Simulation summary

At the transition-state theory on r²SCAN+rVV10 level, the reaction O-[C4H12NSi]* + Zr(NMe2)4 → O-Zr(NMe2)3* + [C4H12NSi]NMe2 (Zr(NMe2)4 = tetrakis(dimethylamido)zirconium) at a full inhibitor layer of bis(dimethylamino)dimethylsilane (bound by SiMe2(NMe2)2 + H* → SiC4H12N* + C2H7N; 2.1 per nm²) on a-SiO2 slab with 4.1 surface OH per nm² (1.45 nm² surface unit cell, gas-phase pressure of 10 Pa) (remark: not checked against measurements; an unconfirmed saddle; one patch of a glass that a learned potential made; the slab has a lower form; with estimated vibrations) shows a log10 of the prefactor of the reaction from the adsorbed state in s⁻¹ (250 °C) of 10.0 and a log10 of the rate constant of the reaction from the adsorbed state in s⁻¹ (250 °C) of -8.3.
At the PBEsol ΔSCF on r²SCAN+rVV10 geometries level, a Ga atom (bonded to 3 C, and to O of the surface) of intact adsorbed GaEt3 on amorphous InGaZnO4 surface with OH at an areal density of 6.9 nm⁻² (surface coverage 0.86 nm⁻²) (remark: its lab check passed, but had no case like this; one small patch, and a learned potential made the glass; the surface is metastable, as it has a lower form; its calibration, in a metal, may not carry over) shows a core-level Ga 2p3/2 binding energy (from the vacuum level of the adsorbate-free surface, calibrated to one measured line) of 1120.64 eV.
At the r²SCAN on PBEsol geometries level, tungsten replacing iridium at the 60-degree (1/2)⟨110⟩ dislocation in cubic iridium in Fm-3m (dislocation with b = 1/2⟨110⟩ lying along ⟨110⟩ in the (111) slip plane, defect–image distance 8.1 Å along the line) (remark: this method missed its lab check in other metals) shows a binding energy to the dislocation (positive if they attract) of 0.34 eV.
According to r²SCAN+rVV10, a free-standing (100) film of 6 cation layers cut from non-polar orthorhombic (Pbcn) HfO2 (indexed on a 4.9 × 5.7 × 5.2 Å cell, at -3% biaxial strain, bare) (remark: not checked against measurements) has an in-plane stress along the cell's 5.05 Å edge (of the equally strained bulk crystal, positive if tensile) of -6.23 GPa, an in-plane stress perpendicular to the cell's 5.05 Å edge (of the equally strained bulk crystal, positive if tensile) of -2.97 GPa and an in-plane shear stress magnitude along the cell's 5.05 Å edge (of the equally strained bulk crystal) of 0.00 GPa.